Simulation summary

hexagonal Cd$_{2}$Sc in P6/mmm
functional: BEEF-vdW
elastic stiffness constant C$_{13}$: 30.97 GPa
elastic stiffness constant C$_{33}$: 93.40 GPa
elastic stiffness constant C$_{44}$: 23.24 GPa
Poisson's ratio from the Hill-averaged bulk and shear moduli: 0.276
polycrystalline longitudinal sound velocity: 3.876 km/s
v$_{t}$ (polycrystal): 2.157 km/s